{"compound": "Li2NiRh5B2", "space_group": "P4/mbm", "method": "DFT-r2SCAN", "remark": "the magnetic order is undecided", "magnetic moment per atom [Bohr magnetons per atom]": 0.0}